Calculations on the Ti_{Zr}-Ge_{Zr} complex in monoclinic ZrO2 (charge -2, atom: Ti with 7 O at 1.85 to 2.37 Å, part of the defect) with r²SCAN ΔSCF (remark: such values missed their lab check, which had only other elements) yield a Ti 2p BE shift due to initial-state effects, relative to the Ti-on-Zr defect at q = 0 of -0.64 eV.